Calculated properties

| crystal | symmetry | method | density of states within about 0.4 eV of the Fermi level [states/eV per atom] | shear modulus (Hill average) [GPa] | Young's modulus (Hill average) [GPa] | highest zone-centre vibration of the computed cell [cm⁻¹] | energy of mixing from MgZrZnSn and MgTaZnSn in the Pmmm structure [meV/atom] | Poisson's ratio (Hill average) |
|---|---|---|---|---|---|---|---|---|
| Mg3Zr2TaZn3Sn3 | P-1 | GGA-PBEsol | 0.447 | 56.87 | 141.6 | 309.5 | 1.886 | 0.245 |